First-principles data

When Ca4Pt3 (space group R-3m) is calculated with LDA, the density of states within about 0.4 eV of the Fermi level is 0.352 states/eV per atom.

When indium-site tin in monoclinic MnCo₂InN (space group P2/m, no. 10) (1 in 6) is calculated with r2SCAN (remark: not the ground state), the lattice constant a is 3.886 Å, the lattice constant b is 3.886 Å, the lattice constant c is 3.903 Å, the mean distance from the doped site to its 12 nearest neighbours is 2.739 Å and the change in volume per atom is -0.035 %.

When orthorhombic Li₃Si (space group Immm, no. 71) is calculated with LDA, the volume is 13.7 Å³ per atom.

We ran r2SCAN on the (010) surface of Sc3As2 (space group Pnma) (5.8 Å film) and found that its density of states within about 0.2 eV of the Fermi level is 1.062 states/eV per atom.

We ran SevenNet-l3i5 (machine-learned potential) on Cu substituting for Co in BaCoGa6 (space group P4/mmm) (1 in 4) and found that its substitution energy is -0.06 eV.

When the (100) orthorhombic Ba₆Au₂Al surface (space group Fmmm, no. 69) (5.7 Å film) is calculated with r2SCAN, the surface energy is 0.39 J/m².

We ran HSE06 on sulfur-site arsenic (site 1 of 2) in orthorhombic discandium trisulfide (space group Fddd, no. 70) (1 in 24) (remark: doubtful: it includes the strain energy of another functional's geometry) and found that its substitution energy is 3.32 eV.

We ran r2SCAN on triclinic Ta₂Nb₂AsP₇ (space group P1, no. 1) and found that its density is 7.133 g/cm³, its mean distance to the nearest neighbour is 2.476 Å, its lattice constant a is 4.754 Å, its lattice constant b is 6.613 Å, its lattice constant c is 6.876 Å and its mean distance from As to its 6 nearest neighbours is 2.639 Å.

We ran GAM on half-Heusler HfRhAs (space group F-43m, no. 216) and found that its bulk modulus is 135 GPa.

When the (001) surface of Ti6MoCo5 (space group Immm) (12.6 Å film) is calculated with PBEsol+DMFT, the largest lasting moment of a d shell in the paramagnet is 0.263 μB, the largest instantaneous moment of a d shell is 1.695 μB and the mass enhancement of the quasiparticles is 1.338.

We ran PBEsol on orthorhombic LaAgZn₂ (space group Pnma, no. 62) (remark: without LO-TO splitting) and found that its top optical phonon is 185 cm⁻¹.

When the (11-20) rhombohedral KMg₂Cd₂As₃ surface (space group R-3m, no. 166) (11.0 Å film) is calculated with r²SCAN+D3(BJ), the electron affinity is 3.51 eV.